* La5Zn4Ge (P4/mmm): r²SCAN volume-normalized absorption cross section of a small nanosphere in water (400–700 nm) 19 μm²/μm³, volume-normalized absorption cross section of a small nanosphere in water (700–1350 nm) 5.1 μm²/μm³
* Cr4GaGeC2 (P-6m2): r²SCAN Cr 3d PDOS at EF (states/eV/Cr atom) 0.83, Ga 4s PDOS at EF (states/eV/Ga atom) 0.008, Ga 4p PDOS at EF (states/eV/Ga atom) 0.13, Ge 4s PDOS at EF (states/eV/Ge atom) 0.043, Ge 4p PDOS at EF (states/eV/Ge atom) 0.43, C 2p PDOS at EF (states/eV/C atom) 0.094